Calculated properties

Within r2SCAN meta-GGA, an O atom (bonded to 2 In and 2 Zn; 2.93 Å from the defect) at an O vacancy holding two H (charge 0; as two H on metals; the missing O was bonded to 3 In; nearest metals In at 2.0 Å, In at 2.3 Å, In at 2.5 Å, Zn at 2.9 Å and In at 3.4 Å) in amorphous In-Zn oxide (In:Zn = 5:1) (remark: not checked against measurements; a learned potential made the glass; with the core hole its sign may differ) is found to have an initial-state O 1s binding-energy shift (relative to its element's mean in the defect-free film) of -0.09 eV and an initial-state O 1s binding-energy shift (relative to the same atom without the defect) of 0.09 eV.
gaseous As(OMe) (name: methoxoarsenic) was studied in G0W0@ωB97X-D3(BJ)//ωB97X-D3(BJ) (remark: not checked against measurements), where its binding energy of occupied level 7 (counted from the highest, with levels of like energy grouped) equals 15.1 eV, its binding energy of occupied level 8 (counted from the highest, with levels of like energy grouped) equals 15.7 eV, its binding energy of occupied level 9 (counted from the highest, with levels of like energy grouped) equals 16.0 eV, its binding energy of occupied level 10 (counted from the highest, with levels of like energy grouped) equals 18.1 eV, its binding energy of occupied level 11 (counted from the highest, with levels of like energy grouped) equals 19.3 eV and its binding energy of occupied level 12 (counted from the highest, with levels of like energy grouped) equals 22.8 eV.
Within PBEsol ΔSCF on r2SCAN+rVV10 geometries, a surface F atom (bonded to 2 Al; 0.1 Å above the adsorbate-free surface's top heavy atom) beside reacted CF2 (split into CF (on Al and O) and F (on Al)) on amorphous Al2O3 with 7.2 F per nm² (coverage 0.90 per nm²) (remark: its lab check passed, but had no case like this; one small patch, and a learned potential made the glass; the surface is metastable, as it has a lower form; other products may be lower) is found to have a core-level F 1s binding energy (from the vacuum level of the adsorbate-free surface, calibrated to one measured line) of 692.89 eV.
Within harmonic free energies on r2SCAN+rVV10//rev-vdW-DF2, Ir(100) slab with an AlF adsorbate layer (1.19 nm² surface supercell) (remark: not checked against measurements; rough, and ignores reactions; a lower bound, as no denser layer was counted) is found to have an equilibrium coverage (200 °C, under 10 Pa of AlF) of 13.4 per nm², an equilibrium coverage (300 °C, under 10 Pa of AlF) of 13.4 per nm² and an equilibrium coverage (400 °C, under 10 Pa of AlF) of 13.4 per nm².
The reaction WF6 → WF5* + F* (dissociative adsorption) on adsorbate-free α-quartz SiO$_2$(0001) slab capped by siloxane linkages (1.44 nm² surface cell) was studied in r2SCAN+rVV10 (remark: another bond may react more easily; may be largely strain; charges from the smooth valence density), where its total Bader charge of the atoms that came from the gas (with the products adsorbed) equals -0.36 e.
Within ωB97M-V/SMD//B3LYP-D4, the aqueous cleavage of the Si-O bond of Si-OH at a corner of the cube Si8O12, whose other corners bear H (a cluster model of SiO2) by HF2⁻ (3 further explicit waters, etchant at 1 mol/L, associative path) (remark: this method missed its lab check) is found to have an electronic energy of the product complex relative to the separated reactants of -29.3 kJ/mol.
the gas-phase ligand exchange Pt(CH3)3Cp + AlCl3 → Pt(CH3)2CpCl + Al(CH3)Cl2 was studied in r2SCAN-D4//ωB97X-D3(BJ) (remark: not checked against measurements), where its reaction enthalpy at 298 K equals 67.3 kJ/mol.
Within B3LYP-D4/C-PCM, the third intermediate in the aqueous cleavage of the Si-N bond of Si(NH2)2(OH)-N(SiH3)2 (a cluster model of silicon nitride) by HF with H3PO4 (3 further explicit waters, etchant at 1 mol/L, its parts already together, associative path; at this point: adduct) is found to have a Si-N distance (bond to the leaving group) of 1.815 Å, a Si-F distance (new bond) of 1.714 Å and an angle between the new bond and the bond to the leaving group of 93 degrees.
The metal atom (of those within 4 Å) whose 1s level changes most at interstitial H (charge +1) in In-Zn-O in the amorphous phase (In:Zn at. ratio 1:5) was studied in LAK ΔSCF on r2SCAN geometries (remark: not checked against measurements; a learned potential made the glass; some sites include a lasting rearrangement of the glass), where its scatter (1σ) of the core-level Zn 2p binding-energy shift (over 25 sites where that is Zn) equals 0.31 eV.
The loosely packed step along the [1$\bar{1}$00] direction on the (0001) facet of titanium (Ti) [P6$_3$/mmc, No. 194] (mean for Ti atoms coordinated by 9 atoms within 3.41 Å, non-reconstructed (11$\bar{2}$9) vicinal with terraces of width 6.5 Å, averaged over the alternating pair of single-height steps) was studied in DFT (PBEsol), where its outward displacement from the bulk site (normal to the vicinal surface) equals 0.02 Å, its mean change in its bond lengths from the bulk equals 0.0 % and its centre of its occupied d states (relative to the Fermi level) equals -1.08 eV.
Mn_Ni at the Σ7 (321)[$\bar{1}$11] STGB in CsCl-type NiAl (1.09 at/nm² of solute) was studied in LDA + Landauer transport (remark: the same calculation in r2SCAN missed its lab check on pure metals' clean boundaries; what a magnetic solute adds depends strongly on the functional; may not be converged), where its specific resistance of one spin channel alone (spin up) equals 1.39 fΩ m² and its specific resistance of one spin channel alone (spin down) equals 1.75 fΩ m².
Within HISS, missing O atom near the interface of a GeO$_2$ film on Ge(001) (within a-GeO$_2$, 2.7 Å beyond interface 1, first shell of 2 Ge) (remark: one site in one model; includes a wider rearrangement of the stack; its rebonding leaves an atom further out short of a bond; not converged with the cell's size; the same calculation in HSE06 missed its lab check) is found to have a transition level above valence band of Ge (0/-2) of 0.88 eV.
Within rev-vdW-DF2, Si3H8 adsorbed on Si-terminated CoSi2(111) precovered with 1.3 iPr-amd per nm² (1.49 nm² cell, iPr-amd: N,N'-diisopropylacetamidinate) (remark: this method missed its lab check on clean surfaces; the clean surface's cell may differ in width) is found to have a change in adsorption energy from the clean surface (positive if weaker) of 0.12 eV.
An In atom (with a share of the trapped electrons; neighbours O at 2.14, 2.16 and 2.18 Å; nearest metal In at 2.96 Å; 3.56 Å from the defect) at interstitial H (charge -1; as a hydroxyl; nearest metals In at 2.5 Å, Zn at 2.7 Å, Zn at 2.7 Å, In at 3.6 Å and Ga at 3.6 Å) in InGaZnO$_4$ in a low-density amorphous state at 4.75 g/cm³ was studied in HSE06 ΔSCF on r2SCAN geometries (remark: not checked against measurements; a learned potential made the glass; metals trap two of the electrons, and in HSE06 such forms are almost never as stable as charge +1; without the cell's charged background, about 0.2 eV higher per unit of positive charge), where its core-level In 3d binding-energy shift (relative to its element's mean in the defect-free film) equals -0.41 eV.
Within r2SCAN meta-GGA, a Ga dangling bond (backed by three N) with added O near the interface of SiO2 on the polar faces of Al0.25Ga0.75N (0.6 Å into the Al0.25Ga0.75N from interface 1, the metal face, (0001), of Al0.25Ga0.75N against SiO2) (remark: one site in one model; a metastable level in HSE06; a lower structure may be missing; the passivant also bonds to other atoms; the same calculation in HSE06 missed its lab check) is found to have a transition level above valence band of Al0.25Ga0.75N (0/-1) of 0.51 eV.
Within r2SCAN with a full core hole, an O atom (neighbours Zn at 1.98 Å (which has 4 O), Zn at 2.02 Å (4 O), In at 2.17 Å (5 O), In at 2.37 Å (6 O)) in amorphous In-Zn oxide (In:Zn = 1:3) (defect-free, quenched sample 6, 1 eV broadening, energy scale calibrated to ZnO's measured peak) (remark: such values missed their lab check; a learned potential made the glass) is found to have an onset of the O K-edge absorption (where the cross-section reaches 0.25 Mb) of 531.51 eV, a centroid of the O K-edge absorption (over 528 to 548 eV) of 538.07 eV, a peak energy of the O K-edge absorption (1st of 3 peaks) of 533.6 eV, a peak energy of the O K-edge absorption (2nd of 3 peaks) of 537.0 eV and a peak energy of the O K-edge absorption (3rd of 3 peaks) of 541.4 eV.
The reaction Ga(C2H5)2* + F* + C2H6(g) → Ga(C2H5)3* + HF(g) at the added Ga atom (originally bonded to 6 F) on GaF$_3$(01$\bar{1}$2) plus one GaF$_3$ unit (surface unit cell of 2.01 nm²) was studied in HSE06-D3(BJ)//r2SCAN+rVV10 (remark: not checked against measurements; a state may be metastable), where its reaction energy of the ligand's uptake equals 1.75 eV.
Within r2SCAN meta-GGA, AlN, layered hexagonal, buckling suppressed by constraint, cation-site dopants Be (8.33%) and Si (8.33%) (zero external stress, random alloy modelled by one Al$_{40}$Be$_4$Si$_4$N$_{48}$ SQS) (remark: not checked against measurements) is found to have an energy relative to the wurtzite phase of 250.6 meV per formula unit.
Within DD-RSH-CAM + a hydrogenic model with r2SCAN's band mass, Be on Ga's site in Ga7AlAs8 [F-43m] (an ordered alloy, on the 4a site with 4 As neighbours at a mean 2.46 Å) (remark: spin-orbit coupling matters here, and is left out; this method missed its lab check) is found to have a transition level above valence band (0/-1) of 0.04 eV and a transition level below conduction band (0/-1) of 1.67 eV.
an O vacancy near the interface of Hf$_{0.5}$Zr$_{0.5}$O$_2$/SiO$_2$ on Si(001) (first SiO$_2$/a-Hf$_{0.5}$Zr$_{0.5}$O$_2$ interface (no. 2), 1.7 Å inside the Hf$_{0.5}$Zr$_{0.5}$O$_2$, site coordination 3 Hf) was studied in HSE06 hybrid DFT (remark: one site in one model; not converged with the cell's size; a lower structure may be missing; this method missed its lab check), where its effective correlation energy U (charge +1) equals -0.08 eV.
Within r2SCAN+rVV10, the band of the bend of CH bonded to two C (mixed with the bend of CH bonded to two C and two Co; the highest in wavenumber of 3 such; one mode per cell) at the reacting site after the step aniline → NHPh* + H* (aniline dissociates at a bond to H) on bare cobalt (0001) substrate (0.8 nm² supercell) (remark: the product may have lower forms) is found to have a share of the named motion in the band of 25 %.
Within transition-state theory on HSE06-D3(BJ)//r2SCAN+rVV10, the reaction Al(CH3)3(g) → Al(CH3)2* + CH3* (dissociative adsorption; Al(CH3)2 goes to the Sb atom and CH3 to the In atom) at two bonded surface atoms (bare In and bare Sb) on clean InSb(110) surface (surface cell area 1.80 nm²) (remark: r2SCAN+rVV10 missed its lab check on barriers) is found to have a log10 of the rate of crossing the barrier in s⁻¹ (from the gas at 1 Torr, per free site, 300 °C) of 4.3, a log10 of the rate of crossing the barrier in s⁻¹ (from the gas at 1 Torr, per free site, 400 °C) of 3.7, a log10 of the rate of crossing the barrier in s⁻¹ (from the gas at 1 Torr, per free site, 500 °C) of 3.3, a log10 of the rate constant of crossing the barrier in s⁻¹ (from the adsorbed state, 300 °C) of 9.4, a log10 of the rate constant of crossing the barrier in s⁻¹ (from the adsorbed state, 400 °C) of 9.9 and a log10 of the rate constant of crossing the barrier in s⁻¹ (from the adsorbed state, 500 °C) of 10.3.
Ta–O bond cleavage in TaO(OH)$_2$-OTaO(OH)$_2$ (a cluster model of Ta$_2$O$_5$) by H$_3$PO$_4$ in aqueous solution (explicit solvation by 6 further H2O, 1 mol dm⁻³ etchant, mechanism in which the metal first coordinates the new ligand) was studied in B3LYP-D4/C-PCM (remark: this method missed its lab check; the metal has fewer neighbors than in many solids, so may react far more easily than its film; the metal may hold too few waters; ωB97M-V's barriers on metals are below measured ones; forms with a further bridge, which can be much lower, were left out), where its Gibbs energy rise at 25 °C (between the two points that set ωB97M-V's barrier) equals 72.0 kJ/mol.
Within HSE06+D3(BJ), a Mo vacancy near the interface of amorphous HfO2 on monolayer MoS2 (3.1 Å into the monolayer MoS2 from interface 2, at a site bonded to 6 S) (remark: one site in one model; not converged with the cell's size; a broken-symmetry spin state; this method missed its lab check) is found to have a vertical level above valence band of monolayer MoS2 (charge +3 to +2) of 0.71 eV, a relaxation energy after the vertical transition (charge +3 to +2) of 0.08 eV, a vertical level above valence band of monolayer MoS2 (charge +2 to +3) of 0.17 eV, a relaxation energy after the vertical transition (charge +2 to +3) of 0.46 eV and a mass-weighted displacement ΔQ between the charge states (+3/+2) of 3.1 amu^½ Å.